HfNb₂CN₂ (space group P3m1, No. 156), under biaxial strain of +1% in the (11-20) plane
functional: PBEsol
density of states within about 0.2 eV of the Fermi level: 0.421 states/eV per atom
energy relative to the unstrained cell: 3.794 meV/atom
mean in-plane stress, positive in tension: 5.469 GPa

SnGe (space group P6₃mc, No. 186)
functional: PBEsol
density of states within about 0.2 eV of the Fermi level: 0.043 states/eV per atom
shear modulus (Hill average): 31.64 GPa
Young's modulus (Hill average): 79.18 GPa
energy relative to the P3m1 structure: -35.57 meV/atom
Poisson's ratio (Hill average): 0.251
Vickers hardness (empirical estimate): 4.778 GPa

CPb₃ (space group P-4m2, No. 115), +3% (001) biaxial strain, out-of-plane dimension fixed
functional: PBEsol
density of states within about 0.2 eV of the Fermi level: 0.566 states/eV per atom
mean Fermi velocity: 6.181 10⁵ m/s
mean in-plane stress, positive in tension: 2.454 GPa

TiIrCoAl (space group P4mm, No. 99)
functional: PBE
density of states within about 0.2 eV of the Fermi level: 0.616 states/eV per atom

κ-Co₃AlC, +4.5% [110]/[001] shear strain
functional: r2SCAN
remark: doubtful
density of states within about 0.2 eV of the Fermi level: 0.496 states/eV per atom

MgSnAs₂ (space group R3m, No. 160), uniaxial [11-20] strain of +0.75%
functional: PBEsol
remark: doubtful: the k-mesh, or the interpolation on it, may be too coarse
density of states within about 0.2 eV of the Fermi level: 0.076 states/eV per atom

Zr3NbN4 (space group Pm-3m)
functional: rev-vdW-DF2
density of states within about 0.2 eV of the Fermi level: 0.417 states/eV per atom

nickel monotelluride (NiTe), two-dimensional (2D) nanosheet, with the lattice vectors of CuTe
functional: PBEsol
remark: doubtful
density of states within about 0.2 eV of the Fermi level: 0.991 states/eV per atom

HfTa₂TiSi₄ (space group Pmm2, No. 25)
functional: rev-vdW-DF2
density of states within about 0.2 eV of the Fermi level: 0.463 states/eV per atom

α-elemental gallium
functional: BLYP
density of states within about 0.2 eV of the Fermi level: 0.259 states/eV per atom

HfTiSi₄ (space group Amm2, No. 38), uniaxial [100] strain of +2.4%
functional: PBEsol
density of states within about 0.2 eV of the Fermi level: 0.243 states/eV per atom
energy relative to the unstrained cell: 6.535 meV/atom
uniaxial stress, positive in tension: 5.983 GPa

Ni₂In₃ (space group P-3m1, No. 164), under biaxial strain of +0.5% in the (11-20) plane
functional: WC
density of states within about 0.2 eV of the Fermi level: 0.330 states/eV per atom